Simulation summary

Formula, Space group, Case, Method, Lattice thermal conductivity along c at 300 K by the Boltzmann equation in r2SCAN [W/(m K)], experiment
Mo3BeMgO8, P3m1, temperature: 300, r2SCAN, 14.23, -
Zn3Cs2Te4, Ibam, temperature: 300, r2SCAN, 0.50, -
BeSi3As2, I-4m2, temperature: 300, r2SCAN, 51.83, -
BeO, F-43m, temperature: 300, r2SCAN, 459.08, "BeO (P63mc): thermal conductivity = 272 W/(m K) (ceramic, 300 K, 2% porosity)"
Li5BaYCdBiSb3, P3m1, temperature: 300, r2SCAN, 0.79, -
MgNb6O16, P1, temperature: 300, r2SCAN, 5.27, -
ZrSiO4, I41/amd, "temperature: 300, grain: 20", r2SCAN, 24.15, "thermal conductivity = 4.8 W/(m K) (zircon, along c, 298 K)"
GaCuSi2As4, I-4, temperature: 300, r2SCAN, 25.95, -
calcite LuBO3, R-3c, temperature: 300, r2SCAN, 9.46, -
BiTa3Se6, P63/mcm, temperature: 300, r2SCAN, 1.56, -
GaBiO3, R3c, temperature: 300, r2SCAN, 4.62, -
KAl2GeAs, P3m1, temperature: 300, r2SCAN+rVV10, 2.64, -